According to DFT-r2SCAN, Ba2Zn [I4/mcm] has a cell volume per atom of 43 Å³/atom.

According to GW (G0W0 from r2SCAN), orthorhombic Mg3STe2 [Imm2] has a calculated energy gap of 3.6 eV.

At the DFT-r2SCAN level, a Se-for-O substitution (SeO) (4-fold site) in post-perovskite calcium iridate (1 out of 18) shows a substitutional energy of 4.7 eV.

According to SevenNet-l3i5 (machine-learned potential), the (100) surface of CaTl2I4 [C2/m] (13.0 Å film) (remark: doubtful: the cells may differ in a second way, such as a distortion that only some of them made, so their differences needn't come from the stated change) has a surface formation energy of 0.0 J/m^2.